transition-state theory on ωB97M-V//r²SCAN+rVV10 predicts that the reaction MoOF4 → MoOF3* + F* at a full inhibitor layer of (dimethylamino)trimethylsilane (bound by SiMe3(NMe2) + H* → SiC3H9* + C2H7N; 2.8 per nm²), less one molecule per cell, on amorphous SiO2 with 4.1 OH per 100 Å² of surface (1.45 nm² supercell, gas pressure 10 Pa) (remark: not checked against measurements; an unconfirmed saddle; one patch of a glass that a learned potential made; the product can fall back, so it assumes a further step that takes 1 s; the slab has a lower form; with estimated vibrations) has a log10 of the net turnover frequency in s⁻¹ at 250 °C, neglecting competing reactions of -6.3, a log10 of the net turnover frequency in s⁻¹ at 400 °C, neglecting competing reactions of -8.1 and a log10 of the net turnover frequency in s⁻¹ at 550 °C, neglecting competing reactions of -9.1.